monoclinic Sr₂Cr₃As₂O₂ (C2, monoclinic), Te at the As position (TeAs), 1 in every 8 substituted by PBEsol => unit-cell edge length a 5.611 angstrom, b lattice parameter 5.611 angstrom, cell parameter along the c axis 9.738 angstrom, mean dopant–neighbour distance over the 4 closest atoms 2.617 angstrom, change in cell volume per atom 1.900 %
BN (F-43m), Co substituting for B, 1 in 27 by r2SCAN => unit-cell edge length a 3.642 angstrom, mean dopant–neighbour distance over the 4 closest atoms 1.779 angstrom, change in cell volume per atom 2.717 %
rhombohedral HfTaNb₂C₄ (R3m, rhombohedral), O at the C position (OC) (next to 3 Hf and 3 Nb), 1 in every 16 substituted by r2SCAN => unit-cell edge length a 3.191 angstrom, cell parameter along the c axis 31.28 angstrom, mean dopant–neighbour distance over the 6 closest atoms 2.356 angstrom, change in cell volume per atom 0.002 %
monoclinic MgPb₃S₃Se (Cm, monoclinic) by PBEsol => unit-cell edge length a 13.59 angstrom, b lattice parameter 4.076 angstrom, cell parameter along the c axis 7.166 angstrom, crystal density 6.991 g/cc, ⟨dNN⟩ 2.765 angstrom, average distance d_avg from S to the 6 nearest atoms 2.894 angstrom